a tunnelling model on r2SCAN (VASP, relaxed) predicts that S for Si in the film (site 2, with 5 Ti and 1 Si as neighbours) at a contact of amorphous Ti0.50Si0.50 on Si, wide sample 8 has a log₁₀ of contact resistivity ρc in Ω-cm² of -9.11.

a tunnelling model on r2SCAN (VASP, relaxed, spin orbit: False) predicts that the antimony impurity in a cavity of the amorphous Ti0.50Si0.50 overlayer at its contact with the silicon substrate (site 1, neighbouring 1 Ti and 8 Si, sample 25) has a log₁₀ of contact resistivity ρc in Ω-cm² of -9.32.

a tunnelling model on HSE06 with spin–orbit coupling (our DFT code) predicts that As substituting for Ge in plane 1 (site 2, 2 Ge and 2 Si neighbors) at the a-Ti0.50(Si,Ge)0.50/Si0.5Ge0.5 interface, sample 7 has a log₁₀ of contact resistivity ρc in Ω-cm² of -9.29.

a tunnelling model on HSE06 with spin–orbit coupling predicts that the Se dopant occupying Si site 2 in layer 4 of an amorphous Ti0.50(Si,Ge)0.50 contact to Si0.5Ge0.5 (2 Ge and 2 Si nearest neighbors, sample 13) has a log₁₀ of contact resistivity ρc in Ω-cm² of -9.43.

a tunnelling model on r2SCAN (VASP, relaxed, k points: 4) predicts that P for Si in plane 3 (site 1, with 4 Si as neighbours) at a contact of amorphous Ti0.33Si0.67 on Si, sample 4 has a log₁₀ of contact resistivity ρc in Ω-cm² of -9.50.

a tunnelling model on HSE06 with spin–orbit coupling gives silicon contacted by amorphous Co0.50Si0.50 (sample 2) with Sb in place of Si at site 1 of plane 3 (4 neighboring Si atoms) a log₁₀ of contact resistivity ρc in Ω-cm² of -9.31.

a tunnelling model on r2SCAN (VASP, relaxed) predicts that the selenium atom replacing silicon at film site 3, with 6 titanium and 1 silicon neighbours, in wide sample 8 of an amorphous Ti0.50Si0.50 contact to silicon has a log₁₀ of contact resistivity ρc in Ω-cm² of -9.13.

a tunnelling model on HSE06 with spin–orbit coupling predicts that the In-on-Si substitution with 1 Ni, 2 Ge and 2 Si neighbours at the a-Ni0.50(Si,Ge)0.50-on-Si0.5Ge0.5 contact (layer 2, site 4, sample 4) has a log₁₀ of contact resistivity ρc in Ω-cm² of -9.05.

a tunnelling model on r2SCAN (our DFT code, unrelaxed) predicts that B for Si in plane 3 (site 1, with 4 Si as neighbours) at a contact of amorphous Ti0.33Si0.67 on Si, sample 3 has a log₁₀ of contact resistivity ρc in Ω-cm² of -9.44.

a tunnelling model on r2SCAN (VASP, relaxed) predicts that In substituting for Si in atomic layer 2 of the interface between amorphous Hf0.50Si0.50 and Si (site 4, coordinated by 2 Hf and 4 Si, sample 3) has a log₁₀ of contact resistivity ρc in Ω-cm² of -8.72.